Simulation summary

## an extra B atom in amorphous Ru50Ta50, mean over cells, without zero-point energy
RPBE on rescaled r2SCAN geometries results
remark: not checked against measurements; a learned potential made the glass
heat of solution per atom at the most favorable site, relative to α-rhombohedral B: -1.23 eV

## additional F atom in a-Ta50Si20N30, most favorable site in a single supercell, 2.15, 2.27, 2.28 and 2.45 Å from nearby Ta atoms, zero-point energy not included
RPBE on rescaled r2SCAN geometries results
remark: not checked against measurements; a most stable site has a host atom moved to another place, and a lower one may have been missed; a learned potential made the glass
absorption energy per atom at the most stable site relative to F2 gas: -2.52 eV

## additional Ar atom in a-MoN, in one cell, at the most stable site, with nearby atoms N 2.45, N 2.64, Mo 2.68, N 2.71, Mo 2.72, N 2.79, Mo 3.03, Mo 3.08, Mo 3.14, Mo 3.35, Mo 3.37, Mo 3.42 Å away, without zero-point energy
r²SCAN results
remark: not checked against measurements; a site's energy may be too low, if the glass itself settled; a most stable site has a host atom moved to another place, and a lower one may have been missed; a learned potential made the glass
Es at the lowest-energy site per atom, relative to gas-phase Ar: 4.22 eV

## an extra F atom in amorphous Hf41Si11N48, in one cell, at the most stable site, with nearby atoms Hf 2.08, Hf 2.17, N 2.58 Å away, without zero-point energy
r²SCAN results
remark: not checked against measurements; a learned potential made the glass
absorption energy per atom at the most stable site relative to F2 gas: -4.97 eV

## additional O atom in a-W64B20N16, in one cell, at the most stable site, with nearby atoms W 2.17, W 2.19, W 2.19, W 2.21, N 2.46 Å away, without zero-point energy
RPBE on rescaled r2SCAN geometries results
remark: not checked against measurements; a learned potential made the glass
ΔE_sol per atom from triplet O2(g) at the lowest-energy site: -2.31 eV

## an extra F atom in amorphous Ta50C25N25, in one cell, at the most stable site, with nearby atoms Ta 2.24, Ta 2.25, Ta 2.27, Ta 2.52, N 2.57 Å away, without zero-point energy
PBEsol on rescaled r2SCAN geometries results
remark: not checked against measurements; the glass itself settled at a site, which makes this unsure; a most stable site has a host atom moved to another place, and a lower one may have been missed; a learned potential made the glass
absorption energy per atom at the most stable site relative to F2 gas: -3.54 eV

## an extra Cl atom in amorphous Ta4N5, mean over cells, without zero-point energy
PBEsol on rescaled r2SCAN geometries results
remark: not checked against measurements; a most stable site has a host atom moved to another place, and a lower one may have been missed; a cell of the glass isn't fully settled; a learned potential made the glass
absorption energy per atom at the most stable site relative to Cl2 gas: -1.30 eV

## an extra F atom in amorphous Ti37Al27C36, in one cell, at the most stable site, with nearby atoms Al 1.90, Ti 2.14, Ti 2.38 Å away, without zero-point energy
RPBE on rescaled r2SCAN geometries results
remark: not checked against measurements; a site's energy may be too low, if the glass itself settled; a cell of the glass isn't fully settled; a most stable site has a host atom moved to another place, and a lower one may have been missed; a learned potential made the glass
absorption energy per atom at the most stable site relative to F2 gas: -3.62 eV